At the OFR2 level, NiAu2InBi (space group P3m1) (on the lattice of PdAu2InBi) shows a density of states within about 0.2 eV of the Fermi level of 0.579 states/eV per atom.